Simulation summary

| formula | case | method | remark | QCC C_Q for Zn-67 [MHz] |
|---|---|---|---|---|
| amorphous indium gallium zinc oxide with an atomic ratio of In:Ga:Zn = 1:2:1 | Zn atom (bonded to 4 O at 1.91 to 2.03 Å), defect-free, melt-quenched sample 6 | HSE06 on r2SCAN geometries | such values missed their lab check; a learned potential made the glass | 14.2 |